Calculated properties

crystal; case; method; remark; electric quadrupole interaction constant eQV_zz/h of O-17 [MHz]; site spin magnetisation (Voronoi-cell integration) [electrons]
ferroelectric orthorhombic HfO2; magnesium–silicon complex (Mg_Hf–Si_Hf), charge -3, spin 1/2, about C1 symmetry, nucleus: O with 3 Hf at 2.04 to 2.14 Å, 2.82 Å from the atom with the most spin; r²SCAN on HSE06 geometries; the electron may be partly the host's own; 1.60; 0.038